DFT results

With PBEsol, we obtain for Ag substituted on the Co sublattice at the Si-terminated CoSi$_{2}$(111) ‖ β-Si$_{3}$N$_{4}$(0001) coincidence interface (one solute per 0.49 nm² of interface, lattice-matched at 4:1 surface cells with a 0° twist, mismatch strain of -1.2% and -1.2% taken up by Si$_{3}$N$_{4}$) (remark: the same calculation in r2SCAN missed its lab check; an idealized interface, with no sites tried inside the Si3N4; depends on the coverage, as the cell is narrow; the fracture surfaces are metastable) a change in ideal work of separation per segregant atom, Rice-Wang thermodynamic model, segregant on the CoSi$_{2}$ fracture surface (negative if embrittling) of -0.52 eV.
Calculations on copper segregated at the Ir(111)∥TiN(001) coincidence interface (one solute per 1.02 nm² of interface, lattice-matched at 16:11 surface cells with a 4.3° twist, mismatch strain of 3.6% and 0.3% taken up by TiN) with PBEsol (remark: the same calculation in r2SCAN missed its lab check; an idealized interface, with no sites tried inside the TiN) yield a ΔW$_{sep}$ per solute atom (Rice-Wang), solute on the Ir fracture surface, negative for embrittlement of 0.01 eV.
Calculations on S at the coincidence interface of Cu(111) with Mo(110) (one solute atom per 1.11 nm², matched at 10:8 surface cells, rotated by 5.3°, Mo strained by 0.3% and -1.7%) with r2SCAN (remark: this method missed its lab check; an idealized interface, with no sites tried inside the Mo; the conductor would break within itself first) yield a ΔW$_{sep}$ per solute atom (Rice-Wang), solute on the Cu fracture surface, negative for embrittlement of -1.49 eV and a change in ideal work of separation per area, solute remaining on the Cu surface of -0.22 J/m2.
Calculations on Cr solute at the (20$\bar{2}$1)[1$\bar{2}$10] symmetrical tilt grain boundary in hcp Ru (solute coverage of one atom per 0.72 nm²) with PBEsol (remark: only its sign in r2SCAN was checked against measurements) yield an effect of solute on work of separation, per solute atom, Rice-Wang (positive = cohesion-enhancing, negative = embrittling), ground-state solute site on either fracture surface of 0.01 eV.